CoIr10Ni in I4/mmm by PBEsol+SOC (remark: doubtful: it includes the strain energy of another functional's geometry) => energy of mixing from Ir5Ni and Ir5Co in the P4/mmm structure 6.178 meV/atom